Calculated properties

At the LDA level, calcium chloride (space group Pbcn) shows a relative energy vs. the Pnnm polymorph of -2.47 meV per atom.